Simulation summary

a mean-field microkinetic model on rev-vdW-DF2 (worse than guessing on published processes) predicts that the thermal ALD cycle Ru(CH<sub>2</sub>CHCHCH<sub>2</sub>)(CO)<sub>3</sub> / purge / N<sub>2</sub>O / purge for Ru on Ru(0001) (doses: 10 Pa for 2 s then 100 Pa for 10 s, with 5 s purges) (remark: this model missed its lab check; the precursor already loosens a ligand as it lands; the model has no sink for the precursor's carbon, so any that stays limits growth; self-limited growth) has a net Ru loading per cycle at T = 300 °C of 3.8 atoms/nm² and a net Ru loading per cycle at T = 400 °C of 4.5 atoms/nm². scalar-relativistic LDA gives an isolated neutral Cu–Mo atom pair (lowest state identified, atoms colliding head-on, vs. initial relative kinetic energy) (remark: not checked against measurements) a closest-approach distance at 1 eV of 1.753 Å, a closest-approach distance at 3 eV of 1.664 Å, a closest-approach distance at 10 eV of 1.491 Å, a closest-approach distance at 30 eV of 1.280 Å, a closest-approach distance at 100 eV of 1.031 Å and a closest-approach distance at 300 eV of 0.810 Å.